First-principles data

Within transition-state theory on optB88-vdW//r2SCAN+rVV10, the reaction N-[C6H12BO2]* + Hf(NMe2)4 → N-Hf(NMe2)3* + [C6H12BO2]NMe2 (Hf(NMe2)4 = tetrakis(dimethylamido)hafnium) at a full inhibitor layer of pinacolborane (bound by HBpin + H* → BC6H12O2* + H2; 1.7 per nm²) on amorphous Si3N4 with 4.3 NH2 and 4.3 NH per nm² (1.16 nm² cell, gas at 10 Pa) (remark: not checked against measurements; its edge-sharing tetrahedra may be unusually reactive; one patch of a glass that a learned potential made; the slab has a lower form; with estimated vibrations) is found to have a log10 of the site-normalised net rate (s⁻¹) at 150 °C, parallel reactions not considered of -20.6, a log10 of the site-normalised net rate (s⁻¹) at 250 °C, parallel reactions not considered of -18.3 and a log10 of the site-normalised net rate (s⁻¹) at 350 °C, parallel reactions not considered of -16.7.
Within transition-state theory on r2SCAN+rVV10, the reaction Hf(NMe2)4 → C8H23HfN4* + H* (by C-H scission; Hf(NMe2)4 = tetrakis(dimethylamido)hafnium) at a full inhibitor layer of (dimethylamino)trimethylsilane (bound by SiMe3(NMe2) → SiC5H14N* + ½ H2; 2.2 per nm²) on bare Ru(10-10) (0.92 nm² cell, gas at 10 Pa) (remark: not checked against measurements; its electronic state is in doubt; r2SCAN+rVV10's magnetism here may be an artefact; with estimated vibrations) is found to have a log kb (base 10, backward reaction, s⁻¹) at 250 °C of 9.1 and a lg of the reactive collision probability at the surface at 250 °C of -7.3.
HfCl4 adsorbed on a full inhibitor layer of (dimethylamino)trimethylsilane (bound by SiMe3(NMe2) + H* → SiC3H9* + C2H7N; 3.1 per nm²) on hydroxyl-covered (-111) face of monoclinic-phase HfO2 with 2.3 singly coordinated and 2.3 bridging OH species per nm² (1.31 nm² periodic slab model) was studied in HSE06-D3(BJ)//r2SCAN+rVV10 (remark: not checked against measurements), where its E_ads of the molecule (negative = bound) equals -0.45 eV.
Within transition-state theory on optB88-vdW//r2SCAN+rVV10, the reaction C8H20NSi* + H2O → SiMe2(nBu)(NMe2) + OH* at a full inhibitor layer of butyl(dimethylamino)dimethylsilane (bound by SiMe2(nBu)(NMe2) → SiC8H20N* + ½ H2; 1.3 per nm²) on bare Cu(111) (1.48 nm² cell, gas at 10 Pa) (remark: r2SCAN+rVV10 missed its lab check on layers' densities and losses) is found to have an Arrhenius activation energy of the surface reaction starting from the adsorbed state at 250 °C of 1.10 eV, a log k (base 10, k in s⁻¹) for the surface reaction from the adsorbed state at 250 °C of -0.2, a log kb (base 10, backward reaction, s⁻¹) at 250 °C of -3.0, an Arrhenius activation energy for desorption of the gaseous product at 250 °C of 1.27 eV, a log10[k_des(product) (s⁻¹)] at 250 °C of 6.2 and a lg of the reactive collision probability at the surface at 250 °C of -10.8.
Within r2SCAN+rVV10, tricarbonyl(trimethylenemethane)ruthenium adsorbed on W(110) surface covered by half a monolayer of oxygen on triply coordinated sites in a (2×1) pattern (1.13 nm² periodic slab model) (remark: a bond of the adsorbed molecule is much longer than in the gas; a lower, reacted state exists) is found to have a nearest-neighbour distance from the molecule's C to surface W of 2.18 angstrom, a nearest-neighbour distance from the molecule's O to surface W of 2.10 angstrom, a nearest-neighbour distance from the molecule's Ru to surface W of 3.07 angstrom, a maximum fractional increase in the molecule's C-O bond length upon adsorption of 21 % and a net Bader charge of the adsorbed molecule of -1.36 e.
Within transition-state theory on rev-vdW-DF2//r2SCAN+rVV10, the reaction [C6H6N]* + Si2Cl6 → Cl* + [C6H6N]Si(SiCl3)Cl2 at a full inhibitor layer of aniline (bound by aniline → C6H6N* + ½ H2; 4.5 per nm²) on pristine (100) surface of TiN (in-plane cell area 1.78 nm², pressure of the gas 10 Pa) (remark: not checked against measurements; a higher saddle may lie on the way; with estimated vibrations) is found to have a lg of the reactive collision probability at the surface at 400 °C of -23.7.
Bis(ethylcyclopentadienyl)ruthenium adsorbed on OH-terminated hexagonal La2O3(0001) at a coverage of 10.0 OH nm⁻² (1.20 nm² periodic slab model) was studied in transition-state theory on rev-vdW-DF2//r2SCAN+rVV10 (remark: not checked against measurements; the slab has a lower form; the surface has many forms, and lower ones may exist), where its Arrhenius activation energy of molecular desorption at 250 °C equals 0.70 eV, its log10 of the molecular desorption rate constant in s⁻¹ at 150 °C equals 9.4, its log10 of the molecular desorption rate constant in s⁻¹ at 250 °C equals 11.0, its log10 of the molecular desorption rate constant in s⁻¹ at 350 °C equals 12.0 and its log10 of the molecular desorption rate constant in s⁻¹ at 450 °C equals 12.8.
The reaction [C7H5O2]* + HfCl4 → Cl* + [C7H5O2]HfCl3 at a full inhibitor layer of benzoic acid (bound by PhCOOH + OH* → C7H5O2* + H2O; 3.4 per nm²) on amorphous SiO2 with 4.1 OH per nm² (1.45 nm² cell, gas at 10 Pa) was studied in transition-state theory on ωB97M-V//r2SCAN+rVV10 (remark: not checked against measurements; an unconfirmed saddle; one patch of a glass that a learned potential made; the slab has a lower form; with estimated vibrations), where its Arrhenius activation energy of the surface reaction starting from the adsorbed state at 250 °C equals 1.36 eV, its log k (base 10, k in s⁻¹) for the surface reaction from the adsorbed state at 250 °C equals 0.0, its log kb (base 10, backward reaction, s⁻¹) at 250 °C equals 5.8 and its lg of the reactive collision probability at the surface at 250 °C equals -7.1.
Within transition-state theory on r2SCAN+rVV10, the reaction Hf(NMe2)4 → Hf(NMe2)3* + NMe2* (Hf(NMe2)4 = tetrakis(dimethylamido)hafnium) at a full inhibitor layer of 3-hexyne (bound by hexyne → C6H9* + ½ H2; 3.2 per nm²), less one molecule per cell, on bare cubic TaN(100), distorted (in-plane cell area 1.54 nm², pressure of the gas 10 Pa) (remark: not checked against measurements; from a constrained structure, not a true saddle; its electronic state is in doubt; the ideal slab's distortion is peculiar to this cell; the product can fall back, so it assumes a further step that takes 1 s; with estimated vibrations) is found to have a log10 of the site-normalised net rate (s⁻¹) at 150 °C, parallel reactions not considered of -20.3, a log10 of the site-normalised net rate (s⁻¹) at 250 °C, parallel reactions not considered of -20.6 and a log10 of the site-normalised net rate (s⁻¹) at 350 °C, parallel reactions not considered of -20.9.
Within r2SCAN+rVV10, triisobutylaluminium adsorbed on a full inhibitor layer of aniline (bound by aniline → C6H6N* + ½ H2; 2.6 per nm²), less one molecule per cell, on bare molybdenum(110) (1.54 nm² periodic slab model) is found to have a nearest-neighbour distance from the molecule's Al to surface Mo of 2.98 angstrom, an Al height of the precursor above the pristine layer's top heavy atom of 0.4 angstrom and a net Bader charge of the adsorbed molecule of -0.29 e.
Within transition-state theory on HSE06-D3(BJ)//r2SCAN+rVV10, the reaction Mo(CO)3(cht·H)* + H2 → MoH(CO)3(cht·H)* + H* (with that H on an atom that held the fragment) on amorphous TiO2 with 4.1 OH per nm², carrying the product of O-H* + Mo(cht)(CO)3 → O-Mo(CO)3(cht·H)* (1.46 nm² cell, gas at 10 Pa) (remark: not checked against measurements; a higher saddle may lie on the way; one patch of a glass that a learned potential made; the product can fall back, so it assumes a further step that takes 1 s; with estimated vibrations) is found to have a log10 of the site-normalised net rate (s⁻¹) at 150 °C, parallel reactions not considered of -6.2, a log10 of the site-normalised net rate (s⁻¹) at 250 °C, parallel reactions not considered of -6.2, a log10 of the site-normalised net rate (s⁻¹) at 350 °C, parallel reactions not considered of -6.2 and a log10 of the site-normalised net rate (s⁻¹) at 450 °C, parallel reactions not considered of -6.1.
Within transition-state theory on r2SCAN+rVV10 (no better than guessing on published processes), the initial uptake of (cyclopentadienyl)trimethoxohafnium with no inhibitor on clean Cu(111) vs. amorphous Al2O3 with 7.2 OH/nm² (10 Pa precursor partial pressure) (remark: this method missed its lab check on sticking probabilities; first steps on ideal surfaces, not a film's selectivity; one patch of a glass that a learned potential made; the slab has a lower form; this approach missed its lab check on selectivity) is found to have a log10 of the uptake rate ratio of Cu(111) to Al2O3 at 150 °C of -1.2.
The reaction C6H6N* + H2 → aniline + H* at a full inhibitor layer of aniline (bound by aniline + OH* → C6H6N* + H2O; 2.7 per nm²) on amorphous MoO3 surface bearing 4.1 OH groups per square nanometer, a model of the native oxide on Mo metal (in-plane cell area 1.46 nm², pressure of the gas 10 Pa) was studied in transition-state theory on r2SCAN+rVV10 (remark: this method missed its lab check on layers' densities and losses; a lower path may exist; a structure isn't fully relaxed; one patch of a glass that a learned potential made), where its log10 of the site-normalised net rate (s⁻¹) at 150 °C, parallel reactions not considered equals -19.1, its log10 of the site-normalised net rate (s⁻¹) at 250 °C, parallel reactions not considered equals -14.9, its log10 of the site-normalised net rate (s⁻¹) at 350 °C, parallel reactions not considered equals -12.1 and its log10 of the site-normalised net rate (s⁻¹) at 450 °C, parallel reactions not considered equals -10.0.